DFT results

In the lab, MoO2 (P21/c) shows a formation enthalpy of -2.035 eV/atom (298 K). We ran r2SCAN on distorted rutile MoO₂ and found that its ΔHf is -2.07 eV atom⁻¹.
When cubic Li₆PtTe₂ (#225) is calculated with PBE, the theoretical energy band gap is 0.00 eV.
When cubic BiNa₂Pb (#225) is calculated with r2SCAN+rVV10, for the best-conducting or the mean polarisation, the energy of the first plasmon for the polarisation of highest conductivity or averaged over polarisations is 4.02 eV.
We ran r2SCAN+rVV10 on trigonal AsBiPb (#164) and found that its density is 9.03 g cm⁻³, its energy relative to competing phases is 14 meV/atom, its cohesive energy is 2.96 eV atom⁻¹ and its density of states at the Fermi level is 0.174 per eV per atom.
We ran HSE06 on tetragonal Cl₄CuSb (#88) and found that its theoretical minimum direct band gap is 2.58 eV.
We ran r2SCAN+rVV10 on tetragonal LaN₂PaSe (#107) and found that its net magnetic moment μ is 0.00 μB/atom.
When Ce3BC3 (P4/mmm) is calculated with PBEsol, the bulk resistivity at room temperature is 22.1 μΩ·cm.
Experimentally, As2CaO6 (P-31m) has a refractive index of 1.629 (at 589 nm, least principal value). We ran r2SCAN, of the electrons alone, at long wavelengths on trigonal As₂CaO₆ (#162) and found that its index of refraction is 1.830 and its double refraction is 0.171.
When orthorhombic CaIn₇Sn (#42) is calculated with PBEsol, the ΔHf is -0.15 eV atom⁻¹.
We ran r2SCAN+rVV10 on tetragonal Ag₂AlInTe₄ (#82) and found that its volume per atom is 31.8 Å^3/atom.
We ran HSE06 (with r2SCAN's spin-orbit coupling added) on tetragonal IRaTe (#100) (gap: HSE06, wavelength: 589, thickness: 500) and found that its theoretical Eg (with SOC) is 1.38 eV and its theoretical difference between the minimum direct and fundamental band gaps including spin–orbit coupling is 0.06 eV.
We ran PBEsol on hexagonal CGaV₂ (#194) and found that its electron-phonon resistivity at room temperature along the direction of highest conductivity is 15.04 μΩ·cm, its ratio of the largest to the smallest principal resistivity is 2.14, its phonon-limited electrical resistivity at 77 K from the Ziman formula is 1.41 μΩ·cm, its temperature coefficient of the phonon-limited resistivity at room temperature is 0.44 % per K, its Drude transport lifetime τtr at room temperature is 16.8 fs and its ħω_p (PBEsol) is 3.99 eV.
We ran r2SCAN+rVV10 on Pb2I3Br (Pmn21) and found that its theoretical energy band gap is 2.69 eV.
We ran r2SCAN on tetragonal B₂₄CMg₂ (#118) and found that its ε_inf is 7.82, its wavenumber of the lowest optical phonon at the Γ point is 140 cm⁻¹ and its frequency of the highest optical mode at the Γ point (LO–TO splitting included) is 1121 cm⁻¹.
When BiI2Cl (Immm) is calculated with r2SCAN+rVV10, the ΔHf is -0.71 eV atom⁻¹.
We ran PBEsol on tetragonal BeCrFe₄Ti₂ (#123) and found that its density is 7.15 g cm⁻³ and its density of states at the Fermi level is 0.22 per eV per atom.